Calculated properties

Task: estimate the HSE06 result for the (010) surface of SrCa3Te4 (Cmmm) (ending in SrCaTe2 over Ca2Te2, from the bulk band edges).
Answer: electron affinity χ 2.4 eV

Q: What does r2SCAN give for the (101) surface of NaYGeO4 (Pnma) (ending in half a plane of Na over 3 O, from the bulk band edges)?
A: The electron affinity χ is 1.1 eV.

Task: estimate the r²SCAN+rVV10 result for the BiSb₃S₆(001) surface (P2₁/m) (top layer S, then S and Sb, from the bulk band edges).
Answer: electron affinity χ 5.1 eV

Task: estimate the r2SCAN result for the SnV₄O₁₂(100) surface (C2) (top layer 2 O (out of 3 O), then O, O, V, V, O (out of 3 O) and O, from the bulk band edges).
Answer: electron affinity χ 6.6 eV